## cubic Hf$_3$Si(111) surface (space group Pm-3m), d$_{slab}$ = 7.3 Å
PET-OMAD-S (machine-learned potential) results
surface energy: 1.7 J/m2

## SrMgGa4 (space group P-6m2), (11-20) surface, 4.4 Å film
PET-OMat-S (machine-learned potential) results
surface energy: 0.5 J/m2

## Ir2PdSn4 (space group R-3m), (10-11) surface, 10.8 Å film
PBEsol results
surface energy: 1.1 J/m2

## MnFe3Ni (space group R3m), (11-20) surface, 4.8 Å film
PET-OMat-S (machine-learned potential) results
surface energy: 2.5 J/m2

## trigonal Pt$_2$NiCu$_9$(0001) surface (space group P-3m1), d$_{slab}$ = 12.5 Å
LDA results
remark: doubtful: it includes the strain energy of another functional's geometry
surface energy: 2.1 J/m2

## orthorhombic WPd$_4$Au(110) surface (space group Pmmm), d$_{slab}$ = 4.5 Å
r2SCAN+D3(BJ)-ATM+SOC results
remark: doubtful: it includes the strain energy of another functional's geometry
surface energy: 1.8 J/m2

## monoclinic Pt$_7$Sn$_3$(100) surface (space group C2/m), d$_{slab}$ = 22.8 Å
r2SCAN results
surface energy: 1.0 J/m2

## CaLaCuGa (space group F-43m), (110) surface, 12.8 Å film
rMS-RPBEl results
remark: doubtful: it includes the strain energy of another functional's geometry
surface energy: 0.7 J/m2

## monoclinic ScInAlN$_3$(010) surface (space group C2/c), d$_{slab}$ = 14.0 Å
HISS results
remark: doubtful: it includes the strain energy of another functional's geometry
surface energy: 2.6 J/m2

## tetragonal Mn$_2$Fe$_5$Al(100) surface (space group I4/mmm), d$_{slab}$ = 7.7 Å
HSE06 results
remark: doubtful: it includes the strain energy of another functional's geometry
surface energy: 1.2 J/m2

## BaZn2Si2 (space group I4/mmm), (100) surface, 4.4 Å film
PET-OMAD-S (machine-learned potential) results
surface energy: 0.8 J/m2

## BeZn2Te3 (space group Imm2), (100) surface, 4.2 Å film
PBEsol results
surface energy: 0.3 J/m2

## rhombohedral CaRuO$_3$(11-20) surface (space group R-3c), d$_{slab}$ = 8.2 Å
PBEsol results
surface energy: 1.2 J/m2

## RbHoS2 (space group R-3m), (11-20) surface, 6.0 Å film
PBEsol results
remark: not the ground state
surface energy: 0.7 J/m2

## tetragonal WRh$_3$Al$_2$(110) surface (space group P4/mmm), d$_{slab}$ = 12.1 Å
r2SCAN results
surface energy: 2.4 J/m2

## monoclinic YAu$_8$Al$_2$(110) surface (space group C2/m), d$_{slab}$ = 12.1 Å
HSE06 results
remark: doubtful: it includes the strain energy of another functional's geometry
surface energy: 1.1 J/m2

## V8N (space group P42/mnm), (100) surface, 17.2 Å film
LDA results
remark: doubtful: it includes the strain energy of another functional's geometry
surface energy: 3.1 J/m2

## hexagonal LiBaBi(11-20) surface (space group P6$_3$/mmc), d$_{slab}$ = 9.9 Å
HSE06 results
surface energy: 0.6 J/m2

## orthorhombic NiTi(100) surface (space group Pnma), d$_{slab}$ = 10.2 Å
LDA results
remark: doubtful: it includes the strain energy of another functional's geometry
surface energy: 2.5 J/m2

## CeRuSn (space group C2/m), (010) surface, 9.5 Å film
PBEsol results
surface energy: 1.3 J/m2

## monoclinic Sb$_2$Se$_3$(010) surface (space group P2$_1$/m), d$_{slab}$ = 6.0 Å
optB88-vdW results
remark: doubtful: it includes the strain energy of another functional's geometry
surface energy: 0.5 J/m2

## hexagonal Ti$_4$AuC$_2$Sb(11-20) surface (space group P-6m2), d$_{slab}$ = 4.7 Å
PET-OMat-S (machine-learned potential) results
surface energy: 1.8 J/m2

## Hg5Se2Te3 (space group I-4m2), (100) surface, 9.0 Å film
PBEsol results
surface energy: 0.2 J/m2

## trigonal Mg$_7$In$_2$(0001) surface (space group P-31m), d$_{slab}$ = 7.8 Å
r2SCAN results
surface energy: 0.6 J/m2

## monoclinic Ba$_5$As$_2$(001) surface (space group C2/c), d$_{slab}$ = 4.3 Å
PET-OMat-S (machine-learned potential) results
surface energy: 0.3 J/m2

## monoclinic Ca$_2$N$_2$S(010) surface (space group C2/c), d$_{slab}$ = 7.7 Å
PET-MAD-S 1.6 (machine-learned potential) results
surface energy: 0.8 J/m2

## LiCdPSe4 (space group I-4), (100) surface, 12.4 Å film
PBEsol results
surface energy: 0.2 J/m2

## orthorhombic FeCo$_5$Ga$_6$(001) surface (space group Immm), d$_{slab}$ = 6.0 Å
r2SCAN results
surface energy: 1.5 J/m2

## Zr3O (space group R-3c), (10-10) surface, 8.1 Å film
optPBE-vdW results
remark: doubtful: it includes the strain energy of another functional's geometry
surface energy: 1.9 J/m2

## tetragonal EuZn$_2$Sn$_2$(100) surface (space group P4/nmm), d$_{slab}$ = 9.1 Å
r2SCAN results
surface energy: 0.6 J/m2

## tetragonal Co$_4$PdAl$_5$(101) surface (space group P4/mmm), d$_{slab}$ = 8.3 Å
HSE06 results
remark: doubtful: it includes the strain energy of another functional's geometry
surface energy: 1.6 J/m2

## tetragonal SrCu$_2$AsSb(100) surface (space group P4/nmm), d$_{slab}$ = 8.8 Å
OFR2 results
remark: doubtful: it includes the strain energy of another functional's geometry
surface energy: 0.8 J/m2